First-principles data

[DFT (r2SCAN)] tetragonal Pd6AgSb in P4/mmm, no. 123 (remark: metallic, and in good metals electrons carry most of the heat): ratio of bulk modulus to shear modulus = 5.63, P-wave velocity VP = 4.19 km s⁻¹, vt = 1.59 km s⁻¹, mean sound velocity vm = 1.80 km s⁻¹, ΘD = 213 K, minimal lattice thermal conductivity (k_min) = 0.65 W/mK
[DFT (r2SCAN)] monoclinic SrPt4P6 in C2/c, no. 15: elastic modulus c44 = 53.3 GPa, elastic modulus c55 = 58.4 GPa, elastic modulus c66 = 122 GPa, elastic modulus c15 = 3.2 GPa, elastic modulus c25 = -1.6 GPa, elastic modulus c35 = -7.0 GPa
[DFT (r2SCAN)] monoclinic La7IrPt4 in Cm, no. 8: 5d-projected electron count per Pt site in the occupied bands = 8.9, centre of gravity of the occupied Pt 5d states with respect to the Fermi energy = -3.62 eV
[DFT (r2SCAN)] trigonal Ca3Cu2Zn2As4 in P-3m1, no. 164: slope of Eg versus pressure = 20.6 meV/GPa, theoretical change in band gap per unit volumetric strain = -1.37 eV, theoretical change in the smallest direct energy gap per unit volumetric strain = -1.36 eV, bulk modulus −V(∂P/∂V) = 66.7 GPa
[r2SCAN+rVV10] orthorhombic ordered Cs0.5Li0.5PrS2 in Cmcm, no. 63 (remark: 4f levels left out): distance to the convex hull = 0.0 meV/atom, density ρ = 4.22 g/cm^3
[DFT (r2SCAN)] orthorhombic Sc3Hf3FeTe2 in Amm2, no. 38: mean net atomic charge of Sc from Bader analysis = 1.34 e, mean net atomic charge of Hf from Bader analysis = 0.59 e, mean net atomic charge of Fe from Bader analysis = -2.32 e, mean net atomic charge of Te from Bader analysis = -1.73 e
[DFT (r2SCAN)] orthorhombic Sc3Zn9Al2 in Immm, no. 71: reflectance at 450 nm = 50 %, reflectance at 550 nm = 54 %, reflectance at 633 nm = 56 %, reflectance at 650 nm = 57 %
[DFT (r2SCAN)] monoclinic Hf2TiSe4 in C2/m, no. 12: modulus of elasticity in shear = 45.9 GPa, modulus of elasticity in tension = 113 GPa, negative ratio of transverse to axial strain = 0.23, density ρ = 7.93 g/cm^3, bulk modulus −V(∂P/∂V) = 71.0 GPa, A^U = 0.61
[DFT (r2SCAN)] monoclinic CaBiO3 in P2_1/c, no. 14: calcium electric field gradient (Vzz) = -3.43 ×10²¹ V/m², quadrupole asymmetry parameter for calcium = 0.67, Ca NQCC (absolute value) = 3.38 MHz, highest ν_NQR(Ca) = 0.690 MHz
[DFT (r2SCAN)] tetragonal Pd2CuBi in P4/mmm, no. 123: ρλ along the worst axis = 16.8 ×10⁻¹⁶ Ω m²
[DFT (r2SCAN)] tetragonal Ce2MgCu2 in P4/mbm, no. 127: formation energy = -0.12 eV per atom
[DFT (r2SCAN)] orthorhombic SrMg4In in Pmma, no. 51: ρλ along the worst axis = 37.0 ×10⁻¹⁶ Ω m²
[DFT (r2SCAN)] orthorhombic potassium lutetium double molybdate (KLuMo2O8) in Pbcn, no. 60: 3p-projected electron count per K site in the occupied bands = 6.0, occupied K 3p band centre relative to the VBM = -10.90 eV, 5d-projected electron count per Lu site in the occupied bands = 1.1, occupied Lu 5d band centre relative to the VBM = -3.05 eV, 4f-projected electron count per Lu site in the occupied bands = 14, occupied Lu 4f band centre relative to the VBM = -1.70 eV
[DFT (r2SCAN)] tetragonal YWMnSi2 in I-4m2, no. 119: interband ε2 at 0.5 eV = 27, interband ε2 at 0.75 eV = 33, interband ε2 at 1 eV = 27, interband ε2 at 1.25 eV = 25, interband ε2 at 1.5 eV = 22, interband ε2 at 2 eV = 20
[r2SCAN+rVV10] monoclinic CaSb3 in C2/m, no. 12: 5s-projected electron count per Sb site in the occupied bands = 1.8, centre of gravity of the occupied Sb 5s states with respect to the Fermi energy = -9.34 eV, 5p-projected electron count per Sb site in the occupied bands = 3.6, centre of gravity of the occupied Sb 5p states with respect to the Fermi energy = -2.91 eV
[DFT (r2SCAN)] BaIrZn2Al in P4/mmm: reflectance at 450 nm = 42 %, reflectance at 550 nm = 41 %, reflectance at 633 nm = 38 %, reflectance at 650 nm = 37 %